compound & symmetry & system & functional & formation energy [eV per atom] \\
\hline
Ac$_{3}$Ru$_{4}$Ge$_{13}$ & Pm$\bar{3}$n, #223 & - & DFT (r2SCAN) & -0.35 \\
Cu$_{2}$HfO$_{4}$ & I4$_{1}$/a, #88 & - & r2SCAN+U & -2.10 \\
RaNbO$_{3}$ & Amm2, #38 & non-spin-polarized & r2SCAN+rVV10 & -3.06 \\
Li$_{13}$InNb$_{14}$O$_{28}$ & P$\bar{3}$, #147 & - & DFT (r2SCAN) & -2.49 \\
Cu$_{24}$Ge$_{7}$Se & Imm2, #44 & - & DFT (r2SCAN) & 0.03 \\
KPb$_{5}$ScO$_{12}$ & Pnma, #62 & - & r2SCAN+rVV10 & -1.43 \\
B$_{9}$C$_{3}$N$_{8}$ & C2/m, #12 & - & DFT (r2SCAN) & -1.06 \\
YZrWOs$_{3}$ & P6$_{3}$mc, #186 & - & DFT (r2SCAN) & -0.32 \\